First-principles data

Al4GeO8 [C2/m], (001) surface, 15.1-Å-thick slab
functional: PBEsol
CBM depth below vacuum: 4.60 eV

δ-gallium monoselenide, two-dimensional (2D) nanosheet, thickness of 2 layers
functional: vdW-DF2
CBM depth below vacuum: 4.18 eV
lab value: GaSe (phase not stated): electron affinity = 3.35 eV

In2AlP2As [P3m1], (11-20) surface, 4.2 Å film
functional: LDA
CBM depth below vacuum: 3.88 eV

ordered Hf0.5Zr0.5O2 [P21/m], (010) surface, 5.4-Å-thick slab
functional: PBEsol
CBM depth below vacuum: 2.33 eV

NaBiO2 [C2/c], (001) surface, 4.8-Å-thick slab
functional: PBE
CBM depth below vacuum: 2.38 eV

β-gallium monosulfide, two-dimensional (2D) nanosheet, thickness of 4 layers
functional: r²SCAN+D4
CBM depth below vacuum: 3.90 eV

AgCuS (copper silver sulfide) [Cmcm], (010) surface, 6.7-Å-thick slab
functional: vdW-DF-cx
CBM depth below vacuum: 4.46 eV

2H-stannic sulfide, two-dimensional (2D) nanosheet, thickness of 3 layers
functional: LDA
CBM depth below vacuum: 5.40 eV
lab value: SnS2 (P-3m1): electron affinity = 4.16 eV (single crystal, 300 K, slight surface contamination, possible band bending, XPS and IPES)

WTe2, Mo substituting for W in a sheet, 1 in 12
functional: PBE
CBM depth below vacuum: 3.63 eV

galena (lead monosulfide), (001) surface, 11.8-Å-thick slab
functional: TPSS
CBM depth below vacuum: 3.09 eV
lab value: PbS (Fm-3m): electron affinity = 4.6 eV (300 K)

Sn2GeSe6 [C2/m], two-dimensional (2D) nanosheet, thickness of 3 layers
functional: HSE06
CBM depth below vacuum: 5.37 eV

MoSSe [P-3m1], two-dimensional (2D) nanosheet, thickness of 3 layers
functional: HSE06@PBE
remark: doubtful
CBM depth below vacuum: 4.20 eV